First-principles data

| Formula | Case | Method | Remark | Activation energy from the adsorbed reactant [eV] |
|---|---|---|---|---|
| reaction Rh(CH2CHCH2)(CO)2* → Rh(CO)2* + CH2CHCH2* on Si-terminated MnP-type RhSi(011) (axes b < a < c) precovered with 12.6 H per nm² | in-plane cell area 1.58 nm² | RPBE//rev-vdW-DF2 | the layer rearranges into a higher form than its reference, and a lower one may exist; the surface itself rearranges; only an estimate, as no saddle converged; the reactant is unbound in this method, so this means little | 0.29 |